HfZr2Rh3 (space group Immm) (-1.5% biaxial strain in the (001) plane) was studied in r2SCAN, where its cell volume per atom equals 18 A^3/atom.
orthorhombic Cu7PtIn (space group Imm2) was studied in r2SCAN, where its cell volume per atom equals 13 A^3/atom.
Within mBEEF, triclinic Si20H46N2O2Zn2 (space group P-1) (remark: doubtful: it includes the strain energy of another functional's geometry) is found to have a formation energy per atom of -0.1 eV per atom.
Within PET-OMAD-S (machine-learned potential), Sb2PBi (space group I-42d) is found to have a cell volume per atom of 26 A^3/atom.